With DFT-r2SCAN, we obtain for an O atom (bonded to 2 In and 1 Ga; 3.11 Å from the defect) at interstitial H (charge +1; as a hydroxyl; nearest metals Ga at 2.5 Å, Ga at 2.5 Å, Zn at 2.6 Å, In at 2.9 Å and In at 3.2 Å) in reduced-density amorphous InGaZnO4 (ρ = 4.75 g cm⁻³) (remark: such values missed their lab check; a learned potential made the glass; the structure isn't a minimum in HSE06) a quadrupole coupling C_Q of ¹⁷O of 5.00 MHz and a field-gradient asymmetry η of 0.37.